compound & functional & remark & result \\
\hline
Fm-3m NdTe(100) on F-43m InAs(110) & r2SCAN+rVV10 & this method failed a lab check: work of separation & work of separation (WoS) 0.86 J/m2 \\
defect chalcopyrite ZnAl$_2$Te$_4$ (100)/cubic TiPtSn (100) & r2SCAN+rVV10 & - & work of separation (WoS) 1.09 J/m2; minimum distance across the interface d$_{min}$ 2.50 angstrom; interfacial dipole energy 0.74 eV \\
trigonal Sc$_2$C (0001)/tetragonal BaZrN$_2$ (001) & r2SCAN+rVV10 & this method failed a lab check: work of separation & work of separation (WoS) 0.42 J/m2 \\
rhombohedral BaGeF$_6$ (11$\bar{2}$0)/cubic AlAs (110) & r2SCAN+rVV10 & - & work of separation (WoS) 0.21 J/m2; minimum distance across the interface d$_{min}$ 1.91 angstrom; interfacial dipole energy -0.87 eV \\
Pd (001) coating on CaCO$_3$ (10$\bar{1}$4) & r2SCAN+rVV10 & this method failed a lab check: a work of adhesion's change between two substrates & interfacial cleavage energy 0.75 J/m2; adhesion energy W$_{ad}$ (capped at twice the metal's surface energy) 0.75 J/m2; Young contact angle θ$_Y$ 130 deg \\
Ag(111) on In2O3(110) (bixbyite structure) & r2SCAN+rVV10 & this method failed a lab check: a work of adhesion's change between two substrates & interfacial cleavage energy 1.26 J/m2; adhesion energy W$_{ad}$ (capped at twice the metal's surface energy) 1.26 J/m2; Young contact angle θ$_Y$ 89 deg \\
orthorhombic Cr$_3$C$_2$ (001)/cubic LaMg (100) & r2SCAN+rVV10 & - & work of separation (WoS) 2.73 J/m2; minimum distance across the interface d$_{min}$ 2.57 angstrom; contact potential difference 2.18 eV \\
orthorhombic BiInO$_3$ (110)/cation-ordered rock-salt Li$_3$NbO$_4$ (100) & r2SCAN+rVV10 & - & work of separation (WoS) 0.56 J/m2; minimum distance across the interface d$_{min}$ 1.93 angstrom; interfacial dipole energy -0.10 eV \\
cubic ZnSe (110)/cubic ScAuSn (110) & r2SCAN+rVV10 & - & work of separation (WoS) 1.13 J/m2; minimum distance across the interface d$_{min}$ 2.48 angstrom; interfacial dipole energy 0.19 eV \\
cubic NbN (100)/thortveitite-type Lu$_2$Si$_2$O$_7$ (110) & r2SCAN+rVV10 & this method failed a lab check: work of separation & work of separation (WoS) 1.25 J/m2 \\
P41212 TeO2(110) on Fm-3m SnTe(111) & r2SCAN+rVV10 & - & work of separation (WoS) 0.75 J/m2; minimum distance across the interface d$_{min}$ 2.05 angstrom; interfacial dipole energy -0.77 eV \\
P4/nmm SnO(001) on I-42m Cu2ZnGeS4(001) & r2SCAN+rVV10 & - & work of separation (WoS) 0.67 J/m2; minimum distance across the interface d$_{min}$ 2.64 angstrom; interfacial dipole energy -0.79 eV \\
cubic BaZrO$_3$ (110)/spinel MgSc$_2$S$_4$ (110) & r2SCAN+rVV10 & - & work of separation (WoS) 1.63 J/m2; minimum distance across the interface d$_{min}$ 1.99 angstrom; interfacial dipole energy -1.27 eV \\
Pt (001) coating on MgTiO$_3$ (0001) & r2SCAN+rVV10 & this method failed a lab check: a work of adhesion's change between two substrates & interfacial cleavage energy 1.05 J/m2; adhesion energy W$_{ad}$ (capped at twice the metal's surface energy) 1.05 J/m2; Young contact angle θ$_Y$ 126 deg \\
cubic SrTiO$_3$ (110)/tetragonal CuInS$_2$ (110) & r2SCAN+rVV10 & - & work of separation (WoS) 1.15 J/m2; minimum distance across the interface d$_{min}$ 2.23 angstrom; interfacial dipole energy -0.93 eV \\
tetragonal Ta$_5$Si$_3$ (110)/rhombohedral Ba$_2$NF (0001) & r2SCAN+rVV10 & this method failed a lab check: work of separation & work of separation (WoS) 1.41 J/m2 \\
C2/c Nb2O5(111) on P2/c ScTaO4(010) & r2SCAN+rVV10 & - & work of separation (WoS) 1.06 J/m2; minimum distance across the interface d$_{min}$ 2.08 angstrom; interfacial dipole energy 0.39 eV \\
Fm-3m BaO(100) on R-3m NaLuS2(10-14) & r2SCAN+rVV10 & - & work of separation (WoS) 1.18 J/m2; minimum distance across the interface d$_{min}$ 2.15 angstrom; interfacial dipole energy -3.11 eV \\
Fm-3m NdS(100) on F-43m ScPtSb(100) & r2SCAN+rVV10 & this method failed a lab check: work of separation & work of separation (WoS) 1.11 J/m2 \\
Ce (001) coating on C-terminated Ti$_3$AlC (001) & r2SCAN+rVV10 & - & interfacial cleavage energy 2.50 J/m2; adhesion energy W$_{ad}$ (capped at twice the metal's surface energy) 2.50 J/m2; Young contact angle θ$_Y$ 45 deg; interfacial separation 2.23 angstrom \\
Li (110) coating on MoN (10$\bar{1}$1) & r2SCAN+rVV10 & this method failed its lab check & interfacial cleavage energy 2.50 J/m2; adhesion energy W$_{ad}$ (capped at twice the metal's surface energy) 1.10 J/m2; Young contact angle θ$_Y$ 0 deg \\
Sb (0001) coating on Si$_2$N$_2$O (010) & r2SCAN+rVV10 & this method failed its lab check & interfacial cleavage energy 0.45 J/m2; adhesion energy W$_{ad}$ (capped at twice the metal's surface energy) 0.45 J/m2; Young contact angle θ$_Y$ 60 deg \\
Pm-3m TiTc(111) on R-3 MgTiO3(0001) & r2SCAN+rVV10 & this method failed a lab check: work of separation & work of separation (WoS) 1.62 J/m2 \\
Pbam PbZrO3(001) on C2/m Sb2AsS2(20-1) & r2SCAN+rVV10 & - & work of separation (WoS) 0.58 J/m2; minimum distance across the interface d$_{min}$ 2.07 angstrom; interfacial dipole energy -0.66 eV \\